Calculated properties

Rh2In2Sn intermetallic (P-3m1), (10-10) facet, 7.7 Å film by GGA-PBEsol -> work function φ 4.51 eV